Simulation summary

Within DD-RSH-CAM, a Pd atom occupying an In lattice site (Pd$_\text{In}$) in AlInP$_{2}$ (P$\bar{4}$m2) is found to have a d$_{NN}$(Pd–P) at q = -2 of 2.37 Å and a distance of the Pd atom from the lattice site, charge -2 of 0.05 Å.